GGA-PBEsol predicts that the (010) surface of Hg3S2Se (Cm) (19.0 Å film) has an average nearest-neighbor distance of 2.530 Å, a distance between the top and bottom atomic planes of the slab of 17.45 Å and a minimum nearest-neighbour distance of 2.466 Å. GGA-PBEsol gives a (10-10) slab of zinc telluride (ZnTe) (~7 Å thick, outermost Te replaced by Se) an average nearest-neighbor distance of 2.439 Å, a thickness excluding van der Waals radii of 4.773 Å and a nearest-neighbour distance from a substitution site to the rest of the slab of 2.340 Å. GGA-PBEsol predicts that the ReMo4(100) surface (C2/m) (12.7 Å thick film) has an average nearest-neighbor distance of 2.588 Å, a distance between the top and bottom atomic planes of the slab of 11.10 Å and a minimum nearest-neighbour distance of 2.504 Å. GGA-PBEsol predicts that the Zr3Hf3SiC2N3(010) surface (Cm) (5.0 Å thick film) has an average nearest-neighbor distance of 2.145 Å, a distance between the top and bottom atomic planes of the slab of 3.375 Å and a minimum nearest-neighbour distance of 2.053 Å. GGA-PBE predicts that the (100) surface of Pt2GeSi (Pmma) (5.0 Å film) has an average nearest-neighbor distance of 2.458 Å, a distance between the top and bottom atomic planes of the slab of 2.599 Å and a minimum nearest-neighbour distance of 2.439 Å. PBE+D3(BJ) predicts that a 2D form of NbSeTe (P-3m1) (5 layers thick) has an average nearest-neighbor distance of 2.655 Å, a thickness excluding van der Waals radii of 29.59 Å and an average interlayer spacing of 6.518 Å. GGA-PBE gives the Hg2Sr3(100) surface (P4/mbm) (9.1 Å thick film) an average nearest-neighbor distance of 3.333 Å, a distance between the top and bottom atomic planes of the slab of 7.292 Å and a minimum nearest-neighbour distance of 3.293 Å. PBE+D3(BJ) gives a 2D form of NbScS4 (P2/m) (thickness 1 layer) an average nearest-neighbor distance of 2.464 Å, a thickness excluding van der Waals radii of 2.917 Å, a lattice parameter a of 3.499 Å and a cell length b of 6.147 Å. r2SCAN+D3(BJ) gives a 2D form of ordered Hf0.25Zr0.5Ti0.25Se2 (P2/m) (thickness 1 layer) an average nearest-neighbor distance of 2.628 Å, a thickness excluding van der Waals radii of 3.191 Å, a lattice parameter a of 3.729 Å and a cell length b of 12.90 Å. GGA-PBE gives the PtSeTe(11-20) surface (P3m1) (5.9 Å thick film) an average nearest-neighbor distance of 2.540 Å, a distance between the top and bottom atomic planes of the slab of 3.692 Å and a minimum nearest-neighbour distance of 2.454 Å. GGA-PBE gives the Bi2Ag4Ca(10-10) surface (R-3m) (5.6 Å thick film) an average nearest-neighbor distance of 2.940 Å, a distance between the top and bottom atomic planes of the slab of 5.731 Å and a minimum nearest-neighbour distance of 2.802 Å. r²SCAN predicts that the Ga2AlAs3(11-20) surface (P3m1) (4.0 Å thick film) has an average nearest-neighbor distance of 2.388 Å, a distance between the top and bottom atomic planes of the slab of 2.478 Å and a minimum nearest-neighbour distance of 2.386 Å. DFT-LDA gives the PdMnGe(10-10) surface (P-62m) (10.0 Å thick film) an average nearest-neighbor distance of 2.504 Å, a distance between the top and bottom atomic planes of the slab of 8.268 Å and a minimum nearest-neighbour distance of 2.399 Å. GGA-PBE gives the (001) surface of Nb4N5 (I4/m) (6.4 Å film) an average nearest-neighbor distance of 2.063 Å, a distance between the top and bottom atomic planes of the slab of 4.763 Å and a minimum nearest-neighbour distance of 1.995 Å. GGA-PBEsol predicts that the (11-20) surface of PbSnSeTe (R3m) (6.6 Å film) has an average nearest-neighbor distance of 2.791 Å, a distance between the top and bottom atomic planes of the slab of 4.473 Å and a minimum nearest-neighbour distance of 2.554 Å. GGA-PBEsol gives the ordered Hf0.5Ti0.5O2(001) surface (P-421m) (18.5 Å thick film) an average nearest-neighbor distance of 1.910 Å, a distance between the top and bottom atomic planes of the slab of 16.98 Å and a minimum nearest-neighbour distance of 1.830 Å. GGA-PBEsol predicts that the CuNi(110) surface (Pm-3m) (11.8 Å thick film) has an average nearest-neighbor distance of 2.413 Å, a distance between the top and bottom atomic planes of the slab of 10.28 Å and a minimum nearest-neighbour distance of 2.405 Å. GGA-PBE gives the (11-20) surface of SnC (P3m1) (5.4 Å film) an average nearest-neighbor distance of 1.893 Å, a distance between the top and bottom atomic planes of the slab of 4.156 Å and a minimum nearest-neighbour distance of 1.301 Å. GGA-PBE gives the AlGaInN3(11-20) surface (P3m1) (9.9 Å thick film) an average nearest-neighbor distance of 1.929 Å, a distance between the top and bottom atomic planes of the slab of 8.829 Å and a minimum nearest-neighbour distance of 1.818 Å. GGA-PBEsol gives the Sn2AuIrZr2(11-20) surface (R3m) (9.0 Å thick film) an average nearest-neighbor distance of 2.671 Å, a distance between the top and bottom atomic planes of the slab of 7.209 Å and a minimum nearest-neighbour distance of 2.552 Å. r²SCAN gives the NbTi2CN2(010) surface (Imm2) (4.3 Å thick film) an average nearest-neighbor distance of 2.075 Å, a distance between the top and bottom atomic planes of the slab of 2.374 Å and a minimum nearest-neighbour distance of 2.049 Å. r2SCAN+D3(BJ) gives a 2D form of Sn2HfSSe5 (Cm) (2 layers thick) an average nearest-neighbor distance of 2.650 Å, a thickness excluding van der Waals radii of 9.459 Å and an average interlayer spacing of 6.236 Å. r2SCAN+D3(BJ) gives a sheet of Ti4N4Cl3Br (Fmm2) (2 layers) an average nearest-neighbor distance of 2.156 Å, a thickness excluding van der Waals radii of 13.33 Å and an average interlayer spacing of 7.962 Å. GGA-PBEsol gives the (100) facet of iron(III) niobate (FeNbO4) (Cmmm) (9.8 Å thick film) (remark: not the ground state) an average nearest-neighbor distance of 1.915 Å, a distance between the top and bottom atomic planes of the slab of 8.816 Å and a minimum nearest-neighbour distance of 1.805 Å. GGA-PBEsol predicts that the (110) surface of AuSn3 (P4/mmm) (6.3 Å film) has an average nearest-neighbor distance of 2.751 Å, a distance between the top and bottom atomic planes of the slab of 4.082 Å and a minimum nearest-neighbour distance of 2.659 Å. GGA-PBE gives the (001) surface of Sc2AlN3 (Immm) (4.6 Å film) an average nearest-neighbor distance of 2.100 Å, a distance between the top and bottom atomic planes of the slab of 2.914 Å and a minimum nearest-neighbour distance of 2.078 Å. GGA-PBE gives a sheet of SbAsN2 an average nearest-neighbor distance of 1.953 Å, a thickness excluding van der Waals radii of 2.482 Å, a lattice parameter a of 5.163 Å, a cell length b of 5.184 Å, an average distance from As to its 3 nearest neighbors of 1.919 Å and an average distance from Sb to its 3 nearest neighbors of 2.111 Å. GGA-PBE gives the (11-20) surface of Si2CGe (P3m1) (3.5 Å film) an average nearest-neighbor distance of 1.939 Å, a distance between the top and bottom atomic planes of the slab of 2.891 Å and a minimum nearest-neighbour distance of 1.783 Å. GGA-PBE predicts that the (010) facet of silica (SiO2) (Pna21) (7.1 Å thick film) has an average nearest-neighbor distance of 1.589 Å, a distance between the top and bottom atomic planes of the slab of 6.134 Å and a minimum nearest-neighbour distance of 1.524 Å. GGA-PBEsol gives a (10-10) slab of strontium (Sr) (~11 Å thick, outermost Sr replaced by Mg) an average nearest-neighbor distance of 3.673 Å, a thickness excluding van der Waals radii of 6.721 Å and a nearest-neighbour distance from a substitution site to the rest of the slab of 3.483 Å. GGA-PBEsol predicts that the (010) surface of Pt3S2Se4 (C2/m) (11.1 Å film) has an average nearest-neighbor distance of 2.390 Å, a distance between the top and bottom atomic planes of the slab of 9.348 Å and a minimum nearest-neighbour distance of 2.313 Å. GGA-PBE predicts that a (110) film of LuAuSn (about 7 Å thick, with Hg for the outermost Au) has an average nearest-neighbor distance of 2.902 Å, a thickness excluding van der Waals radii of 5.410 Å and a nearest-neighbour distance from a substitution site to the rest of the slab of 2.918 Å.